Hg2InAlCl4 [Cm]
functional: HSE06
remark: doubtful: it includes the strain energy of another functional's geometry
ΔE_f: -1.05 eV atom⁻¹